Crystal & Space group & Theory & Remark & Ratio of bulk modulus to shear modulus & Longitudinal wave velocity [km s⁻¹] & v$_{t}$ [km s⁻¹] & Mean acoustic wave velocity [km s⁻¹] & Characteristic Debye temperature Θ [K] & Minimum phonon thermal conductivity [W m⁻¹ K⁻¹] \\
\hline
In$_{5}$ScLa$_{6}$ & P2/m & r2SCAN meta-GGA & metallic, and in good metals electrons carry most of the heat & 2.17 & 3.28 & 1.75 & 1.96 & 187 & 0.39 \\